formula & symmetry & system & method & remark & result \\
\hline
indium phosphide (InP) & F-43m & 30° Shockley partial dislocation, Burgers vector 1/6⟨112⟩, line along ⟨110⟩, glide plane (111), core structure: glide set, unreconstructed, dipole array with cores 20 Å apart & r2SCAN & not checked against measurements & minimum relative change in atomic Voronoi volume at the In core, relative to bulk -2.3 %; maximum change in atomic Voronoi volume relative to bulk at the In core 16.1 % \\
AlAs & F-43m & 90° Shockley partial, Burgers vector 1/6⟨112⟩, line along ⟨110⟩, glide plane (111), core structure: glide set, with the single-period reconstruction, dipole array with cores 20 Å apart & r2SCAN & not checked against measurements & minimum relative change in atomic Voronoi volume at the As core, relative to bulk -5.8 %; maximum change in atomic Voronoi volume relative to bulk at the As core 5.3 % \\
GaSb & F-43m & Lomer edge dislocation, Burgers vector 1/2⟨110⟩, line along ⟨110⟩, glide plane (001), core structure: 5/7 ring, dipole array with cores 22 Å apart & r2SCAN & not checked against measurements; the crystal between the cell's cores is strongly sheared & minimum relative change in atomic Voronoi volume at the Sb core, relative to bulk -9.7 %; maximum change in atomic Voronoi volume relative to bulk at the Sb core 20.7 % \\
gallium phosphide (GaP) & F-43m & vacancy-type Frank partial dislocation, Burgers vector 1/3⟨111⟩, line along ⟨110⟩, fault plane (111), core structure: 5/7 ring, with every atom fourfold, dipole array with cores 16 Å apart & r2SCAN & not checked against measurements & minimum relative change in atomic Voronoi volume at the P core, relative to bulk -10.3 %; maximum change in atomic Voronoi volume relative to bulk at the P core 9.7 % \\
zirconium (Zr) & P63/mmc & basal edge dislocation with b = 1/3⟨11-20⟩, b = 1/3⟨11-20⟩, ξ ∥ ⟨1-100⟩, gliding on (0001), dipole configuration under periodic boundary conditions, core spacing 27 Å & PBEsol & not checked against measurements & min. ΔV_Voronoi/V_bulk at the core -4.2 %; maximum Voronoi volumetric strain of an atom in the core, relative to bulk 6.4 %; w_edge (25–75% of the edge slip) 10.2 Å \\
InAs & F-43m & Lomer edge dislocation, Burgers vector 1/2⟨110⟩, line along ⟨110⟩, glide plane (001), core structure: 5/7 ring, dipole array with cores 21 Å apart & r2SCAN & not checked against measurements; the crystal between the cell's cores is strongly sheared & minimum relative change in atomic Voronoi volume at the As core, relative to bulk -9.5 %; maximum change in atomic Voronoi volume relative to bulk at the As core 15.2 % \\
Ge & Fd-3m & perfect screw dislocation, Burgers vector 1/2⟨110⟩, line along ⟨110⟩, lowest core structure found, dipole array with cores 20 Å apart & r2SCAN & not checked against measurements & min. ΔV_Voronoi/V_bulk at the core -3.7 %; maximum Voronoi volumetric strain of an atom in the core, relative to bulk 8.5 % \\
V & Im-3m & 1/2⟨111⟩ edge dislocation, Burgers vector 1/2⟨111⟩, line along ⟨112⟩, glide plane (110), dipole array with cores 22 Å apart & PBEsol & not checked against measurements & min. ΔV_Voronoi/V_bulk at the core -4.8 %; maximum Voronoi volumetric strain of an atom in the core, relative to bulk 10.9 %; w_edge (25–75% of the edge slip) 5.6 Å \\
boron nitride (BN) & F-43m & 30° Shockley partial dislocation, b = 1/6⟨112⟩, line direction ⟨110⟩, slip plane (111), lowest-energy core found, periodic dislocation dipole, core separation 12 Å & r2SCAN & not checked against measurements & minimum relative change in atomic Voronoi volume at the B core, relative to bulk -3.9 %; maximum change in atomic Voronoi volume relative to bulk at the B core 13.0 % \\
cadmium telluride (CdTe) & F-43m & 30° Shockley partial dislocation, Burgers vector 1/6⟨112⟩, line along ⟨110⟩, glide plane (111), core structure: shuffle set, without the glide set's core column, dipole array with cores 21 Å apart & r2SCAN & not checked against measurements & minimum relative change in atomic Voronoi volume at the Te core, relative to bulk -3.6 %; maximum change in atomic Voronoi volume relative to bulk at the Te core 16.8 % \\
gallium arsenide (GaAs) & F-43m & Frank partial at the edge of an interstitial-type faulted loop, Burgers vector 1/3⟨111⟩, line along ⟨110⟩, fault plane (111), core structure: 5/7 ring, with every atom fourfold, dipole array with cores 20 Å apart & r2SCAN & not checked against measurements & minimum relative change in atomic Voronoi volume at the Ga core, relative to bulk -10.3 %; maximum change in atomic Voronoi volume relative to bulk at the Ga core 10.9 % \\
iron (Fe) & Im-3m & 90° (pure edge) dislocation with a ⟨100⟩-type Burgers vector, dislocation with b = ⟨100⟩ lying along ⟨011⟩ in the (011) slip plane, periodic dipole model, 19 Å between cores & RPBE & not checked against measurements & min. ΔV_Voronoi/V_bulk at the core -8.8 %; maximum Voronoi volumetric strain of an atom in the core, relative to bulk 28.9 % \\
ruthenium (Ru) & P63/mmc & prism-plane a-type edge dislocation, Burgers vector b = 1/3⟨11-20⟩, ξ ∥ [0001], glide plane (1-100), periodic dipole array, core–core distance 21 Å & PBEsol & not checked against measurements & min. ΔV_Voronoi/V_bulk at the core -5.0 %; maximum Voronoi volumetric strain of an atom in the core, relative to bulk 21.0 %; w_edge (25–75% of the edge slip) 5.5 Å \\
aluminum antimonide (AlSb) & F-43m & 90° Shockley partial dislocation, Burgers vector 1/6⟨112⟩, line along ⟨110⟩, glide plane (111), core structure: glide set, with the single-period reconstruction, dipole array with cores 21 Å apart & r2SCAN & not checked against measurements & minimum relative change in atomic Voronoi volume at the Al core, relative to bulk -5.5 %; maximum change in atomic Voronoi volume relative to bulk at the Al core 5.7 % \\
silicon carbide (SiC) & P63mc & (0001) Shockley partial with b = 1/3⟨1-100⟩ and 30° character, 4H polytype, Burgers vector 1/3⟨1-100⟩, line along ⟨11-20⟩, glide plane (0001), core structure: shuffle set, without the glide set's core column, dipole array with cores 17 Å apart & r2SCAN & not checked against measurements & minimum relative change in atomic Voronoi volume at the C core, relative to bulk -3.7 %; maximum change in atomic Voronoi volume relative to bulk at the C core 36.8 % \\